HSE06 on r2SCAN geometries run on a-InGaZnO4 at a low density of 5.24 g/cm³, In atom (bonded to 5 O; 3.89 Å from the defect) at interstitial H (charge +1; as a hydroxyl; nearest metals Zn at 2.7 Å, Zn at 2.7 Å, Zn at 2.7 Å, Zn at 3.5 Å and In at 3.8 Å) (remark: such values missed their lab check, which had only other elements; a learned potential made the glass) finished: nuclear quadrupole interaction constant C_Q(¹¹⁵In) = 247 MHz